With r²SCAN, we obtain for a 2D sheet of MoSeTe (2L, parallel, top-layer Te over bottom-layer Mo) (remark: doubtful) an electron affinity of 4.91 eV.